DFT results

With r²SCAN, we obtain for the Mössbauer hyperfine parameters of 193Ir in Hf-Ir-Al compound HfIrAl5 (space group P4/mmm) an iridium isomer shift referenced to metallic iridium of 0.60 mm/s.

With r²SCAN, we obtain for the rubidium thallium vanadium oxide Rb3TlV2O8 (space group P-3m1) a ΔHf of -2.19 eV per atom.